DFT results

According to rev-vdW-DF2//r2SCAN+rVV10, the reaction [C6H5N]H* + Ru(EtCp)2 → [C6H5N]Ru(EtCp)* + EtCpH (Ru(EtCp)2 = bis(ethylcyclopentadienyl)ruthenium) at a full inhibitor layer of aniline (bound by aniline + OH* → C6H6N* + H2O; 2.7 per nm²), less one molecule per cell, on amorphous MoO3 with 4.1 OH/nm² (model of the native oxide on Mo) (1.46 nm² periodic slab model) (remark: not checked against measurements; one patch of a glass that a learned potential made; other bonds change too) has an E(separated products) − E(separated reactants) of -0.12 eV.
According to transition-state theory on rev-vdW-DF2//r2SCAN+rVV10, the reaction [C4H3S]* + Mo(CO)6 → [C4H3S]Mo(CO)5* + CO at a full inhibitor layer of thiophene (bound by thiophene → C4H3S* + ½ H2; 3.9 per nm²), less one molecule per cell, on pristine TiN(100) (1.78 nm² periodic slab, gas held at 10 Pa) (remark: not checked against measurements; from a constrained structure, not a true saddle; with estimated vibrations) has an Arrhenius Ea of the reaction from the adsorbed state at 250 °C of 1.91 eV, a log10 of the first-order rate constant for reaction of the adsorbed species, in s⁻¹, at 250 °C of -5.3 and a log10 of the reaction probability per surface collision at 250 °C of -16.8.
At the transition-state theory on r2SCAN+rVV10 level, the reaction MoCl5 → MoCl4* + Cl* at a full inhibitor layer of aniline (bound by aniline → C6H6N* + ½ H2; 4.0 per nm²) on Ru(0001)-(2×2)-O (0.25 ML, hcp sites) (1.76 nm² periodic slab, gas held at 10 Pa) (remark: not checked against measurements; each molecule is taken to wait as the bound ion; from a constrained structure, not a true saddle; the top may be a constrained point on the way into the layer; with estimated vibrations) shows a log10 of the rate constant of the reverse reaction in s⁻¹ at 400 °C of 10.0.
According to r2SCAN+rVV10, the reaction C6H12BO3* + H* → C6H13BO3 at a full inhibitor layer of pinacolborane (bound by HBpin + H* → BC6H12O2* + H2; 2.7 per nm²) on amorphous Al2O3 with 7.2×10¹⁴ OH/cm² (1.11 nm² periodic slab model) (remark: this method missed its lab check on layers' densities and losses; one patch of a glass that a learned potential made; the slab has a lower form) has a ΔE‡ of 0.71 eV, an energy change of reaction, with the products still adsorbed of 0.58 eV, a reaction energy including product desorption of 1.52 eV and an energy of desorption of the volatile product of 0.94 eV.
At the r2SCAN+rVV10 level, H2O adsorbed on a full inhibitor layer of methanethiol (bound by MeSH + OH* → CH3S* + H2O; 3.3 per nm²) on amorphous HfO2 with 6.7×10¹⁴ OH/cm² (1.19 nm² periodic slab model) (remark: this method missed its lab check on layers' densities and losses; one patch of a glass that a learned potential made) shows a molecular adsorption energy (negative if bound) of -0.61 eV.
According to transition-state theory on rev-vdW-DF2//r2SCAN+rVV10, the reaction Ru(tmm)(CO)3 → Ru(tmm)(CO)2* + CO* (Ru(tmm)(CO)3 = tricarbonyl(trimethylenemethane)ruthenium) at a full inhibitor layer of p-toluidine (bound by toluidine → C7H8N* + ½ H2; 4.0 per nm²) on bare Cu(111) (1.48 nm² cell, gas at 10 Pa) (remark: not checked against measurements; a surface atom is drawn up, over an unknown barrier; an unconfirmed saddle; the inhibitors move aside, over an unknown barrier; the product can fall back, so it assumes a further step that takes 1 s; with estimated vibrations) has a log10 of the net rate per site in s⁻¹ at 150 °C, ignoring competing reactions of -29.1, a log10 of the net rate per site in s⁻¹ at 250 °C, ignoring competing reactions of -26.1 and a log10 of the net rate per site in s⁻¹ at 350 °C, ignoring competing reactions of -24.0.
At the rev-vdW-DF2//r2SCAN+rVV10 level, the reaction MoF6 → MoF4* + F* + F* at a full inhibitor layer of trimethoxy(propyl)silane (bound by Si(nPr)(OMe)3 → SiC5H13O2* + CH2O* + ½ H2; 2.0 per nm²), less one molecule per cell, on clean Mo(110) (1.54 nm² periodic slab model) (remark: not checked against measurements; its electronic state is in doubt) shows a reaction energy to the adsorbed products, relative to the separated reactants of -4.23 eV.
At the transition-state theory on optB88-vdW//r2SCAN+rVV10 level, the reaction N-H* + HfCp(NMe2)3 → N-Hf(C5H5)(NMe2)2* + HNMe2 (HfCp(NMe2)3 = (cyclopentadienyl)tris(dimethylamido)hafnium) at a full inhibitor layer of octylphosphonic acid (bound by OctPO3H2 + NH2* → PC8H18O3* + NH3; 4.3 per nm²), less one molecule per cell, on amorphous Si3N4 with 4.3×10¹⁴ cm⁻² NH2 and 4.3×10¹⁴ cm⁻² NH (1.16 nm² periodic slab, gas held at 10 Pa) (remark: not checked against measurements; from a constrained structure, not a true saddle; its edge-sharing tetrahedra may be unusually reactive; one patch of a glass that a learned potential made; the reference layer relaxed to a lower form; the slab has a lower form; with estimated vibrations) shows a log10 of the first-order rate constant for reaction of the adsorbed species, in s⁻¹, at 250 °C of -52.3.